Simulation summary

Task: estimate the r2SCAN result for Cu2SeSiTe2 (space group Cmc2_1).
Answer: calculated bandgap energy 0.48 eV

Q: What does G0W0 with spin-orbit coupling give for AlBeLiS4Zn (space group I-4)?
A: The calculated bandgap energy is 5.12 eV.